First-principles data

the study of doping limits (r²SCAN, against HSE06's band edges) predicts that rutile (titanium dioxide) has a p-type doping limit above the valence-band top of 1.24 eV and a n-type doping limit below the conduction-band bottom of -0.35 eV.
the study of doping limits (r²SCAN+rVV10, against HSE06's band edges) predicts that rhombohedral NaInP₂S₆ [No. 146] has a p-type doping limit above the valence-band top of 0.94 eV, a n-type doping limit below the conduction-band bottom of 0.73 eV and a lower doping limit of 0.73 eV.
the study of doping limits (r²SCAN, against HSE06's band edges) predicts that tetragonal HgZnTe₂ [No. 122] has a p-type doping limit above the valence-band top of -0.35 eV and a n-type doping limit below the conduction-band bottom of -0.11 eV.
the study of doping limits (r²SCAN+rVV10, against HSE06's band edges) gives Li4ZnGe2Te3S4 [C2] a p-type doping limit above the valence-band top of 0.95 eV, a n-type doping limit below the conduction-band bottom of 1.09 eV and a lower doping limit of 0.95 eV.
the study of doping limits (r²SCAN+rVV10, against HSE06's band edges) gives tetragonal Sr₃Sc₂O₅Te [No. 123] a p-type doping limit above the valence-band top of -0.22 eV and a n-type doping limit below the conduction-band bottom of 0.28 eV.
the study of doping limits (r²SCAN, against HSE06's band edges) gives monoclinic HoCuO₂ [No. 14] a p-type doping limit above the valence-band top of -0.76 eV and a n-type doping limit below the conduction-band bottom of 2.08 eV.